| formula | system | functional | electron affinity [eV] |
|---|---|---|---|
| AsO$_{2}$ | free-standing 2D crystal | LAK | 4.5 |